First-principles data

formula & case & method & remark & segregation energy from an interstitial site in bulk Al3Sc (negative if bound) (most stable site) [eV] \\
\hline
interstitial H at the Σ11 (113)[1-10] symmetric tilt grain boundary in L12 Al3Sc & solute coverage of one atom per 1.11 nm² & DFT-PBEsol & not checked against measurements & -0.67 \\
interstitial boron at the coincidence boundary between Al3Sc(111) and the N-terminated (0001) surface of WC-type TaN & 1 solute per 0.87 nm², 1:4 surface unit cell match, twist angle 0°, TaN strain -1.6% and -1.6% & DFT (r2SCAN) & not checked against measurements; an idealized interface, with no sites tried inside the TaN & 0.14 \\